formula; symmetry; case; theory; result
TiMo3; #166; (11-20)-plane biaxial strain: +3%; DFT (PBEsol); "mean density of states in a window of roughly ±0.2 eV centred on EF 0.813 states/eV per atom; average band velocity magnitude at EF 5.226 10⁵ m/s; E(ε) − E(0) 26.59 meV per atom; half-trace of the in-plane stress tensor (compression negative) 9.064 GPa"
Mo2Al3; #139; (001) biaxial strain, ε∥ = +2.4%, ε⊥ = 0; r2SCAN meta-GGA; "mean density of states in a window of roughly ±0.2 eV centred on EF 0.456 states/eV per atom; E(ε) − E(0) 16.83 meV per atom; half-trace of the in-plane stress tensor (compression negative) 7.162 GPa"
ScSiO; #12; in the LaSiO lattice; DFT (PBEsol); mean density of states in a window of roughly ±0.2 eV centred on EF 0.288 states/eV per atom
D022 NbPd3; -; (001)-plane biaxial strain: -1.2%; DFT (PBEsol); "mean density of states in a window of roughly ±0.2 eV centred on EF 0.463 states/eV per atom; average band velocity magnitude at EF 4.627 10⁵ m/s; E(ε) − E(0) 4.619 meV per atom; half-trace of the in-plane stress tensor (compression negative) -4.119 GPa"
Al2Te3; #15; -; r²SCAN-L; mean density of states in a window of roughly ±0.2 eV centred on EF 0.260 states/eV per atom
In3GaAs3Bi; P4/mmm; -; BEEF-vdW; mean density of states in a window of roughly ±0.2 eV centred on EF 0.581 states/eV per atom
Ge4SiC; P3m1; -3% biaxial strain in the (0001) plane, other dimensions held; SG4; "mean density of states in a window of roughly ±0.2 eV centred on EF 0.250 states/eV per atom; E(ε) − E(0) 19.96 meV per atom; half-trace of the in-plane stress tensor (compression negative) -5.655 GPa"
AgSbTe2; Cmmm; -; DFT-LDA; "mean density of states in a window of roughly ±0.2 eV centred on EF 0.421 states/eV per atom; average band velocity magnitude at EF 8.013 10⁵ m/s"
Ba2SrScO6; #225; 4 GPa; WC; mean density of states in a window of roughly ±0.2 eV centred on EF 1.473 states/eV per atom
Nb4W2CoNi; R-3m; -; optPBE-vdW; "mean density of states in a window of roughly ±0.2 eV centred on EF 0.890 states/eV per atom; near-EF spin polarization 17.56 %; maximum spin magnetic moment on a single atom 1.010 Bohr magnetons"
NbMo4; #12; -; r2SCAN meta-GGA; mean density of states in a window of roughly ±0.2 eV centred on EF 0.498 states/eV per atom
PtAg; R-3m; +1% biaxial strain in the (0001) plane, other dimensions held; DFT (PBEsol); "mean density of states in a window of roughly ±0.2 eV centred on EF 0.759 states/eV per atom; average band velocity magnitude at EF 4.780 10⁵ m/s; E(ε) − E(0) 4.398 meV per atom; half-trace of the in-plane stress tensor (compression negative) 4.362 GPa"